Simulation summary

At the r²SCAN level, a mercury substitutional on gallium (site 2 of 2) in InGa2Al3Sb6 [Cm, No. 8] (substitution level 1/6) shows a unit-cell edge length a of 14.63 angstrom, a b lattice parameter of 4.417 angstrom, a lattice constant c of 12.47 angstrom, an avg. dopant–NN distance (4 neighbors) of 2.770 angstrom and a change in average atomic volume of 0.790 %.

At the r2SCAN+rVV10 level, a tin substitutional on indium (site 4 of 4) in In6NP5 [Pmm2, No. 25] (substitution level 1/12) (remark: doubtful) shows a substitutional energy of 0.87 eV.

At the HSE level, a thin (001)-oriented layer of CaCrO3 (thickness ≈ 8 Å) (remark: not the ground state) shows a largest single-site spin moment (m_max) of 1.864 μ_B.

At the r²SCAN level, Cs6K4AgAuBi4 [C2/m, No. 12] shows a m_e* of 0.17 m_e.

According to PET-OMAD-S (machine-learned potential), V5Mo7 [C2/m, No. 12] has a lowest Γ-point phonon frequency excluding acoustic modes (imaginary reported as negative) of 110.0 cm⁻¹.

At the MACE-MPA-0 (machine-learned potential) level, the (10-10) facet of Zr6SnBi2 [P-62m, No. 189] (6.7 Å thick film) shows a γ_surf of 1.06 J m⁻².

At the MEAM (force field) level, MnFe2Ni [P3m1, No. 156] shows a second-order elastic constant C44 of 43.71 GPa, a polycrystalline Poisson's ratio ν (Hill average) of 0.355, an aggregate compressional wave velocity V_P of 5.470 km/s, a transverse wave speed c_T in a polycrystalline solid of 2.591 km/s and a Debye temperature Θ_D from the average sound velocity of 381.9 K.

According to rev-vdW-DF2, a neutral ruthenium monovacancy in Hf2RuGe2 [P4/mbm, No. 127] (30-atom supercell, elemental reference states) (remark: doubtful: it includes the strain energy of another functional's geometry) has a formation enthalpy of 1.96 eV.

According to r²SCAN, a neutral niobium monovacancy in NbRh7 [Fm-3m, No. 225] (32-atom simulation cell, Nb-rich chemical potentials) has a formation enthalpy of 2.70 eV.

According to r2SCAN+SOC, the (11-20) facet of MgSc4AgZn2 [R-3m, No. 166] (7.2 Å thick film) has a vacuum work function of 3.91 eV.

According to PET-OMat-S (machine-learned potential), an iridium substitutional on rhodium (14-fold site) in Rh3NiAl4 [P4/mmm, No. 123] (substitution level 1/12) has a substitutional energy of 0.22 eV.

According to MS1, Ca substituting for Ga in B2 CoGa [Pm-3m] (6.25% Ca) has an electronic density of states near the Fermi level (within about 0.4 eV) of 0.498 states/eV per atom.